First-principles data

HISS run on m-HfO₂, Te substituting for O, at the O site with 3 Hf neighbors (average distance 2.08 Å), spin moment 1 μB in the +3 charge state and 0 μB in the +2 charge state, with the +3 charge state in a metastable structure (remark: it has rearranged away from the named sites; one charge is never the lowest (negative U); the host also self-traps holes; such values missed their lab check) finished: emission width at 0 K (hole capture at charge +2) = 0.50 eV
r²SCAN run on β-N₄Si₃, N vacancy defect, at the N site with 3 Si neighbors (average distance 1.74 Å), spin moment 0 μB in the -1 charge state and 1 μB in the -2 charge state, with the -2 charge state in a metastable structure (remark: such values missed their lab check) finished: emission width at 0 K (hole capture at charge -2) = 0.60 eV